Computed values

crystal, space group, theory, energy of formation [eV per atom]
Cu3CoCrSe4, P-42m, r²SCAN, -0.25